Simulation summary

[TASK] N dangling bond (two Si back-bonds) with Se at the N site, near the polar-face Si3N4/GaN interface, a-Si3N4/GaN(0001) Ga-face, interface 1, 5.4 Å into the a-Si3N4 (remark: one site in one model; a metastable level in HSE06; the same calculation in HSE06 missed its lab check): defect transition level (+1/0) above E_V of GaN = 0.60 eV
[TASK] V_Ga near the SiO2/GaN interface on the polar faces of GaN, d = 5.9 Å from interface 1 into GaN, (0001) Ga-face of GaN abutting SiO2, NN: 4 N (remark: one site in one model; a metastable level in HSE06; the defect moves or rebonds away from this site; not converged with the cell's size; an unsure charge correction; the same calculation in HSE06 missed its lab check): defect transition level (+3/0) above E_V of GaN = 0.11 eV
[hybrid DFT (HSE06)] V_O defect in the interface region of Al2SiO5 on GaN(0001), GaN(000-1) N-face/amorphous Al2SiO5, interface 2, 3.3 Å into the Al2SiO5, site with 1 Al + 1 Si nearest neighbours (remark: one site in one model; a metastable level; a nearby site is lower; a lower state of another sort isn't counted; this method missed its lab check): defect transition level (+1/0) above E_V of GaN = 1.89 eV, (+1/0) charge transition level below the CBM of GaN = 1.32 eV, +1/0 trap level above the valence band edge of amorphous Al2SiO5 = 2.79 eV, conduction band minimum of amorphous Al2SiO5 minus the (+1/0) charge transition level = 2.93 eV
[DFT (r2SCAN)] an N vacancy near the interface of Al2O3 on GaN(0001), 0.9 Å into the GaN from interface 2, the N face, (000-1), of GaN against Al2O3 (remark: one site in one model; one charge is only metastable; the same calculation in HSE06 missed its lab check): defect transition level (0/-1) above E_V of GaN = 3.21 eV
[hybrid DFT (HSE06)] a Ga vacancy near the interface of HfO2 on GaN(0001), 6.1 Å into the GaN from interface 1, the Ga face, (0001), of GaN against HfO2, at a site bonded to 4 N (remark: one site in one model; a metastable level; this method missed its lab check): defect transition level (-1/-2) above E_V of GaN = 1.73 eV, (-1/-2) charge transition level below the CBM of GaN = 1.48 eV, -1/-2 trap level above the valence band edge of amorphous HfO2 = 2.85 eV, conduction band minimum of amorphous HfO2 minus the (-1/-2) charge transition level = 2.70 eV
[TASK] Ga-vacancy defect near the interface of a pseudomorphically strained Al0.5Ga0.5N epilayer on GaN(0001), GaN (000-1) N-face against Al0.5Ga0.5N, interface 2, 1.6 Å into GaN, site bonded to 4 N (remark: one site in one model; the defect moves or rebonds away from this site; not converged with the cell's size; the same calculation in HSE06 missed its lab check): defect transition level (+3/0) above E_V of GaN = 0.12 eV
[hybrid DFT (HSE06)] Ga-vacancy defect near the interface of a pseudomorphically strained Al0.25Ga0.75N epilayer on GaN(0001), 4.2 Å into the Al0.25Ga0.75N from interface 1, the Ga face, (0001), of GaN against Al0.25Ga0.75N (remark: one site in one model; a metastable level; a broken-symmetry spin state; this method missed its lab check): defect transition level (+1/0) above E_V of GaN = 0.69 eV